According to PET-MAD-S 1.6+D3(BJ) (machine-learned potential), the potassium copper silver carbide K₃Cu₂AgC₆ in C2/m, monoclinic has a heat of formation of 0.26 eV/atom.

At the PET-OMat-S (machine-learned potential) level, the niobium tungsten carbide Nb₂WC₂ in R3m, rhombohedral shows a heat of formation of -0.39 eV/atom.

At the DFT-LDA level, Pb₃Si₄Ge₇ in R3m, rhombohedral shows a heat of formation of 0.18 eV/atom.

According to r²SCAN+D3(BJ)+SOC, Ga₅As₂Sb₃ in R3m, rhombohedral (remark: doubtful: it includes the strain energy of another functional's geometry) has a heat of formation of -0.27 eV/atom.

According to r²SCAN+D4, the indium gallium aluminum arsenide In₂GaAlAs₄ in P3m1, trigonal (remark: doubtful: it includes the strain energy of another functional's geometry) has a heat of formation of -0.41 eV/atom.

According to HSE06 hybrid DFT, Pd₆GeSi₂ in P-62m, hexagonal has a heat of formation of -0.80 eV/atom.

According to mBEEF, Pd4Cu2InSn in Cmmm has a heat of formation of -0.47 eV/atom.

At the r²SCAN+rVV10 level, the strontium lead telluride Sr₃PbTe₄ in Pmmm, orthorhombic (remark: doubtful: it includes the strain energy of another functional's geometry) shows a heat of formation of -1.64 eV/atom.

At the r2SCAN meta-GGA level, the Ni-Cu compound NiCu₃ in I4/mmm, tetragonal shows a heat of formation of 0.03 eV/atom.

According to MACE-MPA-0 (machine-learned potential), the strontium calcium gold arsenide SrCaAuAs in F-43m, cubic has a heat of formation of -0.95 eV/atom.

At the r2SCAN meta-GGA level, the Sr-Mg compound SrMg₅ in P6/mmm, hexagonal shows a heat of formation of 0.01 eV/atom.

At the DFT (PBEsol) level, the Ga-Zn compound GaZn₅ in P-3m1, trigonal shows a heat of formation of 0.03 eV/atom.

According to DFT (PBEsol), SrMgNiGa in R3m has a heat of formation of -0.23 eV/atom.

According to DFT-LDA, the tantalum niobium arsenide TaNb₂As₅ in Cmc2₁, orthorhombic (remark: doubtful: it includes the strain energy of another functional's geometry) has a heat of formation of -0.21 eV/atom.

At the WC level, CsKO₂Cl in Cm, monoclinic (remark: doubtful: it includes the strain energy of another functional's geometry) shows a heat of formation of -1.26 eV/atom.

Measurements on SnSe2 (P-3m1) find a formation enthalpy of -125 kJ/mol (298 K). At the rev-vdW-DF2 level, tin diselenide (SnSe₂) in Fd-3m, cubic shows a heat of formation of -0.35 eV/atom.

According to PET-MAD-S 1.6 (machine-learned potential), Al₄PBiSb₂ in R3m, rhombohedral has a heat of formation of -0.24 eV/atom.

At the DFT (PBEsol) level, Hf3TiSe8 in P1 shows a heat of formation of -1.15 eV/atom.

According to rMS-RPBEl, In₃PBi₂ in P3m1, trigonal has a heat of formation of 0.01 eV/atom.

According to DFT (PBEsol), InSb₂O₄Br in P4/mmm, tetragonal has a heat of formation of -1.43 eV/atom.

According to N12, the copper cobalt sulfide CuCoS₂ in P2₁/m, monoclinic has a heat of formation of -0.29 eV/atom.

According to PET-OMAD-S (machine-learned potential), the tin germanide Sn₃Ge₇ in R3m, rhombohedral has a heat of formation of 0.07 eV/atom.

According to PET-OMat-S (machine-learned potential), the lithium gold arsenide Li₂AuAs in P6₃/mmc, hexagonal has a heat of formation of -0.58 eV/atom.

According to PET-OMat-S (machine-learned potential), LiIn₂PS₂ in I-4m2, tetragonal has a heat of formation of -0.70 eV/atom.

According to r2SCAN meta-GGA, the Nb-Ta-W compound NbTaW in Imma, orthorhombic has a heat of formation of 0.05 eV/atom.

According to PET-OMAD-S (machine-learned potential), Al₅As₄Sb in R3m, rhombohedral has a heat of formation of -0.35 eV/atom.

At the DFT (PBEsol) level, Ag2LuGaSe4 in I-4 shows a heat of formation of -0.67 eV/atom.

According to HSE06 hybrid DFT, the zirconium ruthenium boride ZrRu₃B in Pm-3m, cubic has a heat of formation of -0.64 eV/atom.

According to DFT (PBEsol), the rubidium sodium mercury fluoride RbNaHgF₆ in P312, trigonal has a heat of formation of -1.75 eV/atom.

Measurements on NaBr (Fm-3m) find a formation enthalpy of -361.4 kJ/mol, or -1.873 eV/atom (B1, 298 K). At the rev-vdW-DF2 level, rock-salt sodium bromide shows a heat of formation of -1.77 eV/atom.

At the revTPSS level, the Ti-Pd-Ni-Au compound TiPdNiAu in I-4m2, tetragonal (remark: doubtful: it includes the strain energy of another functional's geometry) shows a heat of formation of -0.47 eV/atom.

At the DFT (PBEsol) level, the Ti-Cd compound Ti₄Cd₃ in P6/mmm, hexagonal shows a heat of formation of 0.09 eV/atom.